Crystal	Symmetry	Theory	Remark	Electronic thermal conductivity from the Wiedemann–Franz law at 300 K [W m⁻¹ K⁻¹]	K/G	Speed of sound (longitudinal) [km/s]	Shear-wave speed c_s [km/s]	Debye sound velocity v_D [km/s]	Characteristic Debye temperature Θ [K]	κ_ph,min [W m⁻¹ K⁻¹]
Cu6GeZn	P-6m2	r²SCAN	metallic, and in good metals electrons carry most of the heat	100	3.10	4.87	2.31	2.60	337	1.0
Nb2Ge	I4/mcm	r²SCAN	metallic, and in good metals electrons carry most of the heat	11	2.00	6.12	3.35	3.73	432	1.1
SmPdTl	P-62m	r²SCAN	metallic, and in good metals electrons carry most of the heat	14	2.89	3.42	1.66	1.87	196	0.47
CoGa3	P42/mnm	r²SCAN	metallic, and in good metals electrons carry most of the heat	10	1.61	5.34	3.11	3.45	414	1.0